Simulation summary

Crystal & Symmetry & Case & Method & Formation energy [eV] \\
\hline
Ge$_3$Si$_3$N$_8$ & Imm2 & neutral point defect V$_{\mathrm{N}}$ (site 4 of 4), 28-atom host supercell, chemical potentials taken from the elemental phases & DFT (r2SCAN) & 4.70 \\